Simulation summary

formula & system & functional & remark & substitution energy [eV] \\
\hline
rutile-type SiO$_{2}$ & Se replacing Si ($\mathrm{Se_{Si}}$), substituted fraction x = 1/8 & r²SCAN & doubtful & 9.7 \\